NiP2SnSe6 [C2] | rev-vdW-DF2 | unit-cell edge length a 6.485 Å | cell length b 11.27 Å | unit-cell parameter c 6.926 Å | mass per unit volume 4.898 g/cm³ | mean nearest-neighbour (NN) spacing 2.349 Å | angle β between the conventional lattice vectors a and c 107.1 deg
ordered RuGe0.5Si0.5 [P2_1], ε_[010] = +1.6%, uniaxial | PBE | atomic volume 14.0 Å^3/atom
Li2PdIn [F-43m], -1% uniaxial strain along [111] | PBE | total DOS at the Fermi energy 0.381 states/eV per atom | mean Fermi velocity ⟨vF⟩ 8.718 10⁵ m/s | strain-induced change in total energy 0.503 meV/atom | applied uniaxial stress (σ > 0 for tension) -0.927 GPa
CaMgZn4As4 [P2/m], [100]–[010] shear strain: +2.25% | rev-vdW-DF2 (remark: doubtful: the gap is so narrow that the bands may be crossed or inverted) | computed electronic band gap 0.07 eV
PtNiAl2 [P4/mmm], [010]–[001] shear strain: +2.25% | optB88-vdW | lowest ω_opt(Γ) (< 0 if imaginary) 89.51 1/cm
CaCdGe [P-62m] | r²SCAN | enthalpy of formation -0.57 eV atom⁻¹
Ca3AsCl3 [Pm-3m] | r²SCAN | Poisson's ratio (Voigt–Reuss–Hill average) 0.223 | longitudinal acoustic velocity (polycrystalline average) 5.492 km/s | isotropic aggregate VS 3.278 km/s | θD from elastic constants 359.4 K
TiSiC2 [R3m], [0001] axis strained by +3.6%, remaining dimensions unchanged | LDA | strain-induced change in total energy 17.20 meV/atom | applied uniaxial stress (σ > 0 for tension) 13.19 GPa